Computed values

PBE0-D3(BJ) predicts that gaseous [Al(vinyl)Cl2]2 has an Al-C bond length (central atom to ligand) of 1.918 angstrom, a minimum Al-Cl distance from the central atom to a ligand of 2.096 angstrom, a longest Al-Cl bond length, centre to ligand of 2.284 angstrom, an IAO charge on the central Al of 0.96 e, an atoms-in-molecules (AIM) charge of the central Al atom of 2.38 e and a M···M distance (M = central atom) of 3.212 angstrom. ωB97X-D3(BJ) gives the first-order saddle point on the gas-phase ligand-exchange pathway from Al(CH<sub>3</sub>)<sub>3</sub> + Si<sub>2</sub>H<sub>6</sub> to AlH(CH<sub>3</sub>)<sub>2</sub> + CH<sub>3</sub>SiH<sub>2</sub>SiH<sub>3</sub> (singlet pathway) a r_Al–C (breaking bond) of 2.09 angstrom, a Mayer bond order (MBO) of the Al–C bond being broken of 0.61, a r_Si–H (breaking bond) of 1.67 angstrom, a Mayer bond order (MBO) of the Si–H bond being broken of 0.45, a length of the forming Al–H bond of 1.67 angstrom and a Mayer bond order between the bond-forming Al and H atoms of 0.44.